DFT results

According to r2SCAN+rVV10, a freestanding (110)-oriented tetragonal ZrO2 (P42/nmc) thin film with a thickness of 6 cation layers (indexed with a = 3.6 Å, b = 3.6 Å, c = 5.2 Å, 2 × (O → 2 F) per 26 Å² surface cell on each side) (remark: not checked against measurements; it may have no barrier to the lower form; only metastable) has an average bond length in cation layer 1 from the surface with the higher vacuum level of 2.102 Å, an average bond length in cation layer 2 from the surface with the higher vacuum level of 2.144 Å, an average bond length in cation layer 3 from the surface with the higher vacuum level of 2.155 Å, an average bond length in cation layer 4 from the surface with the higher vacuum level of 2.141 Å, an average bond length in cation layer 5 from the surface with the higher vacuum level of 2.134 Å and an average bond length in cation layer 6 from the surface with the higher vacuum level of 2.098 Å.

According to r2SCAN+rVV10, a free-standing (001) film of 6 cation layers cut from α-PbO2-type (Pbcn) TiO2 (indexed on a 4.5 × 5.5 × 4.9 Å cell, bare) (remark: not checked against measurements) has an average nearest-neighbour bond length in cation plane 1 counted inwards from the surface (mean of upper and lower faces) of 1.876 Å, an average nearest-neighbour bond length in cation plane 2 counted inwards from the surface (mean of upper and lower faces) of 1.935 Å and an average nearest-neighbour bond length in cation plane 3 counted inwards from the surface (mean of upper and lower faces) of 1.938 Å.

At the r2SCAN+rVV10 level, a free-standing (101) slab of polar orthorhombic (Pca21) HfO2 with 8 cation layers (polar along c, each face carrying 2 H2O per 36 Å² cell, with 1 H⁺ fewer on the positive face and 1 more on the negative face) (remark: not checked against measurements) shows a mean bond length in cation plane 1 from the P+ surface of 2.081 Å, a mean bond length in cation plane 2 from the P+ surface of 2.132 Å, a mean bond length in cation plane 3 from the P+ surface of 2.128 Å, a mean bond length in cation plane 4 from the P+ surface of 2.130 Å, a mean bond length in cation plane 5 from the P+ surface of 2.131 Å and a mean bond length in cation plane 6 from the P+ surface of 2.131 Å.

At the r2SCAN+rVV10 level, a free-standing (111) slab of polar orthorhombic (Pca21) Hf0.5Zr0.5O2 with 5 cation layers (polarization along c, alternating Hf and Zr planes, 4 O replaced by NH per 45 Å² cell on each surface) (remark: not checked against measurements) shows a mean bond length in cation plane 1 from the P+ surface of 2.147 Å, a mean bond length in cation plane 2 from the P+ surface of 2.134 Å, a mean bond length in cation plane 3 from the P+ surface of 2.131 Å, a mean bond length in cation plane 4 from the P+ surface of 2.135 Å and a mean bond length in cation plane 5 from the P+ surface of 2.161 Å.